PBEsol gives the (001) facet of monoclinic HfGeO4 (space group P2/c, no. 13) (9.9 Å slab) an electron affinity of 3.2 eV. PBE+D3 gives the (010) surface of MgZn3S3Se (space group Cm) (5.8 Å film) an electron affinity of 3.1 eV. PBE+D4 gives the (010) surface of Cs2O6BrCl (space group Cm) (12.8 Å film) an electron affinity of 2.4 eV. vdW-DF predicts that the (11-20) facet of rhombohedral Cd2SeTe (space group R3m, no. 160) (8.9 Å slab) has an electron affinity of 4.2 eV.